## Bi2ZrO5 (space group #62), Zr-site Co
the study of a defect (r2SCAN, against HSE06's band edges) results
defect formation energy for a midgap Fermi level, minimized over the allowed atomic chemical potentials: 0.75 eV

## ordered Sn0.75Ge0.25O2 (space group #71), Ge-site As
the study of a defect (r2SCAN, against HSE06's band edges, with one trapped carrier's self-interaction removed) results
defect formation energy for a midgap Fermi level, minimized over the allowed atomic chemical potentials: -0.63 eV
ΔHf of the defect at EF = E_VBM + Eg/2 on its energetically preferred site, in its most favorable growth limit: -0.63 eV